First-principles data

RPBE//rev-vdW-DF2 run on reaction Ti(CH3CH(CH3)O)4(g) + 2 Al(N(CH3)2)3(g) → TiAl(s) + AlH(N(CH3)2)2(g) + 4 CH3CHCH2(g) + 4 HCN(g) + 4 CO(g) + 23/2 H2(g) (remark: this method missed its lab check, putting depositions too far uphill) finished: reaction energy (electronic) = 19.91 eV, reaction free energy at 200 °C with each gas at 1 bar = 1.76 eV, reaction free energy at 300 °C with each gas at 1 bar = -1.32 eV, reaction free energy at 400 °C with each gas at 1 bar = -4.42 eV